Calculated properties

Compound; Symmetry; System; Theory; Remark; Isotropic hyperfine interaction with the oxygen-17 nucleus [MHz]; A_dip(¹⁷O) (A∥ = A_iso + 2A_dip) [MHz]; ¹⁷O quadrupole coupling constant [MHz]; net spin within the atom's Voronoi cell [electrons]
monoclinic hafnium dioxide; -; Sn-Si pair (Sn_Hf–Si_Hf), charge +1, spin 1/2, about C1 symmetry, nucleus: O with 4 Hf at 2.14 to 2.31 Å, 2.48 Å from the atom with the most spin; DD-PBE0 on HSE06 geometries; -; -15.1; -7.88; -0.81; 0.044
alpha-Al2O3; R-3c; interstitial Au, charge 0, spin 1/2, about C1 symmetry, nucleus: O with 4 Al at 1.84 to 2.10 Å, 2.68 Å from the atom with the most spin; PBEsol on HSE06 geometries; this charge is never the stable one; -43.2; -3.51; 2.02; 0.027